Compound; Space group; System; Method; Distance from the F atom to its nearest neighbour, Zr (charge -1) [Å]; Displacement of the F atom from the lattice site (charge -1) [Å]
ZrO2; P42/nmc; F on O's site; r2SCAN; 2.13; 0.46